We ran rMS-RPBEl on TaRu5Si4 (P4/mmm) and found that its volume is 13 Å³ per atom.